* Sr2PdNi3Sn4 (P-4m2), neutral Sr vacancy, 30-atom cell, from the pure elements: PET-OMat-S (machine-learned potential) formation energy 3.02 eV
* ZnAgPO4(100) slab (I-4, no. 82), film thickness 12.8 Å: HSE06 hybrid DFT electron affinity 4.23 eV
* MoHf4Ge3(101) slab (I4/mcm, no. 140), film thickness 9.3 Å: HSEsol (remark: doubtful: it includes the strain energy of another functional's geometry) surface energy 2.12 J/m²
* Al2AuCa (Cmcm, no. 63), Pb_Al, 1/16 substitution: r2SCAN meta-GGA lattice constant a 4.368 Å, lattice constant b 10.51 Å, lattice constant c 7.105 Å, mean distance from the doped site to its 12 nearest neighbours 3.170 Å, change in volume per atom 1.465 %
* CdLiCsTe2(100) slab (I-4m2, no. 119), film thickness 9.2 Å: N12-SX electron affinity 2.52 eV
* AgRhTe4 (P2/m, no. 10), Cd_Ag, 1/4 substitution: GGA-PBEsol substitution energy -0.17 eV
* LuRbFr2F6(110) slab (Fm-3m, no. 225), film thickness 13.6 Å: HISS (remark: doubtful: it includes the strain energy of another functional's geometry) surface energy 0.23 J/m²
* PdPtTe3Se (P3m1, no. 156), nanosheet, 2-layer slab: HSE06+D3(BJ) theoretical band gap 0.00 eV